Simulation summary

Formula & System & Theory & Ge-O Wiberg bond order (bond to the leaving group) & Intrinsic atomic orbital charge on the central Ge [e] & Intrinsic atomic orbital charge on the leaving O [e] \\
\hline
the second transition state in the aqueous cleavage of the Ge-O bond of Ge(OH)3-OSiH3 (a cluster model of SiGe's oxide) by OH⁻ & no further explicit waters, etchant at 1 mol/L, associative path; at this point: Ge-O breaks & ωB97M-V/SMD//B3LYP-D4 & 0.12 & 1.75 & -1.12 \\